r2SCAN+rVV10 predicts that B at the S position (BS) in 1T-HfS2 (P-3m1) has a Bader charge of the B atom in charge state +5 of 1.69 e, a Bader charge of the B atom in charge state +3 of 0.87 e, a Bader charge of the B atom in charge state +1 of -0.16 e, a Bader charge of the B atom in charge state -2 of -1.29 e and a Bader charge of the B atom in charge state -3 of -1.42 e.
r2SCAN+rVV10 gives the B interstitial (B(i)) in galena (PbS) (Fm-3m) a Bader charge of the B atom in charge state +3 of 1.41 e and a Bader charge of the B atom in charge state +1 of 1.23 e.